Computed values

When a (100)-oriented tetragonal GaAl4As2Sb3 surface (space group I-4m2) (6.3 Å film) is calculated with r2SCAN+SOC (remark: doubtful: it includes the strain energy of another functional's geometry), the surface energy σ is 0.7 J/m2. We ran N12 on trigonal cesium rubidium mercury fluoride (CsRbHgF6) (space group P3m1) and found that its D(E) averaged from about 0.4 eV below to about 0.4 eV above EF is 0.605 states/eV per atom. When zinc replacing nickel in hexagonal barium nickel oxide (BaNiO3) (space group P63mc) (1 in 6) is calculated with DD-r2SCANH, the theoretical largest energy gap near the Fermi level is 1.926 eV, the theoretical HOMO-LUMO gap is 1.359 eV, the total spin moment ms of the cell is 2 μ_B and the largest single-site spin moment (m_max) is 0.318 μ_B. We ran DFT-LDA on Pd substituting for Sn in Cu3Sn (space group P63/mmc) (1 in 6) and found that its D(E) averaged from about 0.4 eV below to about 0.4 eV above EF is 0.301 states/eV per atom. When monoclinic BaSeAsPO8 (space group Cm) is calculated with BLYP+D3, the average electron effective mass is 0.91 mₑ. We ran DFT (r2SCAN) on Mn4Al4Si3Ge (space group I4mm) and found that its D(E) averaged from about 0.4 eV below to about 0.4 eV above EF is 0.346 states/eV per atom, its spin polarization around the Fermi energy is -6.38 % and its largest single-site spin moment (m_max) is 1.974 μ_B. When a neutral magnesium vacancy in rhombohedral Ca2Mg3Ga intermetallic (space group R-3m) (24-atom cell, from the pure elements) is calculated with MACE-MPA-0 (machine-learned potential), the defect formation enthalpy ΔHf is 0.9 eV. We ran PET-OMat-S (machine-learned potential) on cubic Ti3MnCo4 intermetallic (space group Im-3m) and found that its volume per atom is 13 Å³ per atom.